GGA-PBEsol run on Lu3FeO6 [Cmc2_1, No. 36] finished: net magnetization = 0.50 μB/atom
HSE run on Be2Zn5S7 [R3m, No. 160], biaxially strained by +2% in the (0001) plane finished: average electron effective mass = 0.25 m_e